First-principles data

With r²SCAN shifted to the HSE06 gap, we obtain for Pm2O3 (P-3m1) an ordinary refractive index at 589 nm of 2.07 and a refractive index for 589 nm light polarised parallel to the c-axis of 2.03. With r²SCAN+rVV10 shifted to the HSE06 gap, we obtain for K2MgZn2Se4 (C2/m) a refractive index n for 589 nm light polarised at 8° to the c axis of 2.30, a b-axis refractive index at 589 nm of 2.36 and a refractive index at 589 nm for light polarized almost perpendicular to the bc plane of 2.39. Calculations on orthorhombic FeAs₄ (#20) with r²SCAN shifted to the HSE06 gap yield a RI at 589 nm (along a) of 5.24, a b-axis refractive index at 589 nm of 5.45 and a refractive index for 589 nm light polarised parallel to the c-axis of 5.74. With r²SCAN shifted to the HSE06 gap, we obtain for monoclinic Fe₂Ba₂P₂N (#12) a refractive index n for 589 nm light polarised at 17° to the c axis of 2.98, a b-axis refractive index at 589 nm of 4.22 and a refractive index for 589 nm light polarised at an angle of 15° to the a-axis of 4.11. Calculations on monoclinic ZrCuS₃ (#11) with r²SCAN shifted to the HSE06 gap yield a b-axis refractive index at 589 nm of 2.57, a refractive index for 589 nm light polarised at an angle of 40° to the a-axis of 2.85 and a refractive index n for 589 nm light polarised at 31° to the c axis of 3.60. With r²SCAN+U shifted to the HSE06 gap, we obtain for Ba2CaMnFe2F14 (C2/c) a refractive index for 589 nm light polarised at an angle of 40° to the a-axis of 1.57, a refractive index n for 589 nm light polarised at 38° to the c axis of 1.63 and a b-axis refractive index at 589 nm of 1.63. Calculations on CsRbRu2S4 (Cm) with r²SCAN+rVV10 shifted to the HSE06 gap yield a RI at 589 nm (along a) of 2.30, a refractive index at 589 nm normal to the ab plane of 2.39 and a b-axis refractive index at 589 nm of 3.93. With r²SCAN shifted to the HSE06 gap, we obtain for tetragonal Hf₂Nd₂O₅S₂ (#139) an ordinary refractive index at 589 nm of 2.26 and a refractive index for 589 nm light polarised parallel to the c-axis of 2.24. With r²SCAN shifted to the HSE06 gap, we obtain for Na3CeNp2S6 (C2/m) a refractive index at 589 nm normal to the ab plane of 2.22, a n (λ = 589 nm, E at 31° to b) of 2.79 and a refractive index for 589 nm light polarised at an angle of 31° to the a-axis of 2.86. With r²SCAN shifted to the HSE06 gap, we obtain for Na2CuF4 (P21/c) a refractive index n for 589 nm light polarised at 37° to the c axis of 1.39, a b-axis refractive index at 589 nm of 1.42 and a refractive index for 589 nm light polarised at an angle of 40° to the a-axis of 1.43. With r²SCAN shifted to the HSE06 gap, we obtain for tetragonal Fr₂AsOF₅ (#107) an ordinary refractive index at 589 nm of 1.52 and a refractive index for 589 nm light polarised parallel to the c-axis of 1.53. Calculations on tetragonal CaLi₂GeSe₄ (#121) with r²SCAN shifted to the HSE06 gap yield an ordinary refractive index at 589 nm of 2.55 and a refractive index for 589 nm light polarised parallel to the c-axis of 2.49.